First-principles data

Within RPBE on r2SCAN+rVV10 geometries, a wurtzite-phase AlN (0001) layer between two grounded Ru (0001) contacts (8 cation planes thick, hcp Ru strained to fit the film, abrupt single-domain model, with 1/3 N added for each outermost cation at its top interface, polarized away from the top interface) (remark: not checked against measurements) is found to have an E$_{z}$ in the film (+z along the out-of-plane polarization) of 3.9 MV/cm.
a (100) slab of the tetragonal P42/nmc polymorph of ZrO$_{2}$ between short-circuited Rh(110) capacitor plates (8 cation planes thick, clamped to the polar phase's lattice, pseudocubic indices, fourfold axis in the plane along the polar phase's long axis, fcc Rh strained to fit the film, abrupt single-domain model) was studied in r2SCAN+rVV10 (remark: not checked against measurements), where its magnitude of the film's internal electric field along the surface normal equals 0.0 MV/cm.
Within TASK on r2SCAN+rVV10 geometries, the short-circuited IrO$_{2}$(100)/Pca2_1-Hf$_{0.5}$Zr$_{0.5}$O$_{2}$(001)/IrO$_{2}$(100) heterostructure with each electrode terminated by its O plane (8 cation planes thick, ordered alloy, rutile IrO2 strained to fit the film, abrupt single-domain model, polarization counted from cubic fluorite, with 1 O removed for each outermost cation at its top interface, polarized toward the top interface) (remark: not checked against measurements; some inner layers became tetragonal or distorted; an electrode reconstructed) is found to have an E$_{z}$ in the film (+z along the out-of-plane polarization) of -12.1 MV/cm.
Within TASK on r2SCAN+rVV10 geometries, a shorted capacitor of tetragonal (P4mm) BaTiO$_{3}$ (001) on SrO-ended SrRuO$_{3}$(001) and under Ir(001) (17 cation planes thick, ending in TiO2, cubic perovskite SrRuO3 and fcc Ir strained to fit the film, abrupt single-domain model, polarized away from the top interface) (remark: not checked against measurements; sensitive to spin; a band edge is near the Fermi level in r2SCAN+rVV10, so carriers may spill into the film) is found to have an E$_{z}$ in the film (+z along the out-of-plane polarization) of -0.9 MV/cm.
Within r2SCAN+rVV10, a Pca2_1 ZrO$_{2}$(111) ferroelectric capacitor with V(111) electrodes under short-circuit boundary conditions (6 cation planes thick, bcc V strained to fit the film, abrupt single-domain model, polarization counted from cubic fluorite) (remark: not checked against measurements; an electrode reconstructed) is found to have an E$_{z}$ in the film (+z along the out-of-plane polarization) of 1.1 MV/cm.
(111)-oriented polar orthorhombic ZrO$_{2}$ (space group Pca2_1) between short-circuited (0001)-oriented ruthenium electrodes (6 cation planes thick, hcp Ru strained to fit the film, abrupt single-domain model, polarization counted from cubic fluorite, with 1/2 H added for each outermost cation at its top interface, polarized toward the top interface) was studied in PBEsol on r2SCAN+rVV10 geometries (remark: not checked against measurements), where its E$_{z}$ in the film (+z along the out-of-plane polarization) equals 0.5 MV/cm.
a shorted capacitor of wurtzite Al0.67Sc0.33N (0001) on Mo(110) and under Ru(0001) (8 cation planes thick, ordered alloy with zigzag chains of the rarer cation, bcc Mo and hcp Ru strained to fit the film, abrupt single-domain model, polarized toward the top interface) was studied in r2SCAN+rVV10 (remark: not checked against measurements), where its E$_{z}$ in the film (+z along the out-of-plane polarization) equals 3.0 MV/cm.
Within r2SCAN+rVV10, (001)-oriented polar orthorhombic ZrO$_{2}$ (space group Pca2_1) between short-circuited (110)-oriented tungsten electrodes (8 cation planes thick, bcc W strained to fit the film, abrupt single-domain model, polarization counted from cubic fluorite, with 1/2 N added for each outermost cation at its top interface, polarized toward the top interface) (remark: not checked against measurements) is found to have an E$_{z}$ in the film (+z along the out-of-plane polarization) of -0.4 MV/cm.
(001)-oriented polar orthorhombic Hf$_{0.5}$Zr$_{0.5}$O$_{2}$ (space group Pca2_1) between short-circuited (110)-oriented molybdenum electrodes (8 cation planes thick, ordered alloy, bcc Mo strained to fit the film, single domain, polarization counted from cubic fluorite, with In in place of all the outermost cations and 1/2 O removed for each outermost cation at its top interface, polarized toward the top interface) was studied in r2SCAN+rVV10 (remark: not checked against measurements; an interface reacted), where its E$_{z}$ in the film (+z along the out-of-plane polarization) equals 3.2 MV/cm.
Within PBEsol on r2SCAN+rVV10 geometries, the short-circuited RuO$_{2}$(100)/Pca2_1-Hf$_{0.5}$Zr$_{0.5}$O$_{2}$(001)/RuO$_{2}$(100) heterostructure with each electrode terminated by its O plane (8 cation planes thick, ordered alloy, rutile RuO2 strained to fit the film, abrupt single-domain model, polarization counted from cubic fluorite, with 1/2 O added for each outermost cation at its top interface, polarized away from the top interface) (remark: not checked against measurements; sensitive to spin; the film became distorted at an interface) is found to have an E$_{z}$ in the film (+z along the out-of-plane polarization) of -9.6 MV/cm.
a short-circuit capacitor model of (001) ZrO$_{2}$ in the monoclinic P21/c structure, contacted on both sides by IrO$_{2}$(100) with O termination (8 cation planes thick, clamped to the polar phase's lattice, twofold axis a along the polar phase's long axis, rutile IrO2 strained to fit the film, single domain) was studied in LDA on r2SCAN+rVV10 geometries (remark: not checked against measurements; an electrode reconstructed), where its magnitude of the film's internal electric field along the surface normal equals 0.0 MV/cm.
Within r2SCAN+rVV10, a shorted capacitor of polar (Pca21) HfO2 (001) between W(110) electrodes (8 cation planes thick, bcc W strained to fit the film, abrupt single-domain model, polarization counted from cubic fluorite, with 1/2 O removed and 1/2 N added for each outermost cation at its top interface, polarized away from the top interface) (remark: not checked against measurements) is found to have an E$_{z}$ in the film (+z along the out-of-plane polarization) of 3.2 MV/cm.
Within PBEsol on r2SCAN+rVV10 geometries, (001)-oriented polar orthorhombic HfO$_{2}$ (space group Pca2_1) between short-circuited (110)-oriented chromium electrodes (8 cation planes thick, bcc Cr strained to fit the film, abrupt single-domain model, polarization counted from cubic fluorite) (remark: not checked against measurements; the electrode is strained by up to 5.4%; sensitive to spin) is found to have an E$_{z}$ in the film (+z along the out-of-plane polarization) of 0.9 MV/cm.
a metal-ferroelectric-metal stack of (001)-oriented P4mm PbZr$_{0.5}$Ti$_{0.5}$O$_{3}$ and Pt(001) electrodes at zero bias (16 cation planes thick, ending in (Zr,Ti)O2 below and PbO above, ordered alloy, fcc Pt strained to fit the film, abrupt single-domain model, polarized away from the top interface) was studied in RPBE on r2SCAN+rVV10 geometries (remark: not checked against measurements), where its E$_{z}$ in the film (+z along the out-of-plane polarization) equals -3.3 MV/cm.
a Pca2_1 Hf$_{0.5}$Zr$_{0.5}$O$_{2}$(111) ferroelectric capacitor with Pt(111) electrodes under short-circuit boundary conditions (6 cation planes thick, ordered alloy, fcc Pt strained to fit the film, abrupt single-domain model, polarization counted from cubic fluorite, with Al in place of all the outermost cations and 1/2 O removed for each outermost cation at its top interface, polarized toward the top interface) was studied in PBEsol on r2SCAN+rVV10 geometries (remark: not checked against measurements; an electrode reconstructed), where its E$_{z}$ in the film (+z along the out-of-plane polarization) equals 2.9 MV/cm.
a shorted capacitor of polar (Pca21) HfO2 (111) between Ru(0001) electrodes (6 cation planes thick, hcp Ru strained to fit the film, abrupt single-domain model, polarization counted from cubic fluorite, with 1/2 O added and 1/2 H added for each outermost cation at its top interface, polarized away from the top interface) was studied in r2SCAN+rVV10 (remark: not checked against measurements), where its E$_{z}$ in the film (+z along the out-of-plane polarization) equals -1.4 MV/cm.
a polar orthorhombic Hf$_{0.5}$Zr$_{0.5}$O$_{2}$(001) thin film (space group Pca2_1) with silicon-terminated CoSi$_{2}$(001) top and bottom electrodes shorted together (8 cation planes thick, ordered alloy, fluorite-type CoSi2 strained to fit the film, abrupt single-domain model, polarization counted from cubic fluorite, with 1/2 F added for each outermost cation at its top interface, polarized toward the top interface) was studied in PBEsol on r2SCAN+rVV10 geometries (remark: not checked against measurements; the electrode is strained by up to 5.1%), where its E$_{z}$ in the film (+z along the out-of-plane polarization) equals 0.1 MV/cm.
a RhAl(001)/PbZr$_{0.5}$Ti$_{0.5}$O$_{3}$(001)/RhAl(001) capacitor (P4mm film, Rh-terminated electrodes) under short-circuit boundary conditions (16 cation planes thick, ending in (Zr,Ti)O2 below and PbO above, ordered alloy, CsCl-type RhAl strained to fit the film, abrupt single-domain model, polarized toward the top interface) was studied in RPBE on r2SCAN+rVV10 geometries (remark: not checked against measurements; the electrode is strained by up to 5.2%), where its E$_{z}$ in the film (+z along the out-of-plane polarization) equals -1.5 MV/cm.
a shorted Hf$_{0.5}$Zr$_{0.5}$O$_{2}$ FeCAP (Pca21 phase, (001) orientation) with RhAl(110) on both sides (8 cation planes thick, ordered alloy, CsCl-type RhAl strained to fit the film, abrupt single-domain model, polarization counted from cubic fluorite) was studied in r2SCAN+rVV10 (remark: not checked against measurements), where its E$_{z}$ in the film (+z along the out-of-plane polarization) equals 4.0 MV/cm.
(001)-oriented polar orthorhombic Hf$_{0.5}$Zr$_{0.5}$O$_{2}$ (space group Pca2_1) between short-circuited (110)-oriented tungsten electrodes (8 cation planes thick, ordered alloy, bcc W strained to fit the film, abrupt single-domain model, polarization counted from cubic fluorite, with Sc in place of all the outermost cations and 1/2 O removed for each outermost cation at its top interface, polarized away from the top interface) was studied in r2SCAN+rVV10 (remark: not checked against measurements), where its E$_{z}$ in the film (+z along the out-of-plane polarization) equals -2.1 MV/cm.
Within PBEsol on r2SCAN+rVV10 geometries, (001)-oriented polar orthorhombic ZrO$_{2}$ (space group Pca2_1) between short-circuited (111)-oriented aluminum electrodes (8 cation planes thick, fcc Al strained to fit the film, abrupt single-domain model, polarization counted from cubic fluorite) (remark: not checked against measurements; the electrode is strained by up to 6.5%) is found to have an E$_{z}$ in the film (+z along the out-of-plane polarization) of 1.3 MV/cm.
a shorted capacitor of polar (Pca21) Hf0.5Zr0.5O2 (001) between Ta-ended TaN(111) electrodes (8 cation planes thick, ordered alloy, rock-salt TaN strained to fit the film, abrupt single-domain model, polarization counted from cubic fluorite, with 1/2 O removed and 1/2 N added for each outermost cation at its top interface, polarized away from the top interface) was studied in RPBE on r2SCAN+rVV10 geometries (remark: not checked against measurements; an electrode reconstructed), where its E$_{z}$ in the film (+z along the out-of-plane polarization) equals 2.6 MV/cm.
a shorted capacitor of polar (Pca21) HfO2 (001) between Ta(110) electrodes (8 cation planes thick, bcc Ta strained to fit the film, abrupt single-domain model, polarization counted from cubic fluorite) was studied in TASK on r2SCAN+rVV10 geometries (remark: not checked against measurements), where its E$_{z}$ in the film (+z along the out-of-plane polarization) equals 4.1 MV/cm.
Within PBEsol in Quantum ESPRESSO on r2SCAN+rVV10 geometries, a polar orthorhombic ZrO$_{2}$(001) thin film (space group Pca2_1) with nickel-terminated NiSi$_{2}$(001) top and bottom electrodes shorted together (8 cation planes thick, fluorite-type NiSi2 strained to fit the film, abrupt single-domain model, polarization counted from cubic fluorite) (remark: not checked against measurements; the electrode is strained by up to 5.8%) is found to have an E$_{z}$ in the film (+z along the out-of-plane polarization) of 3.4 MV/cm.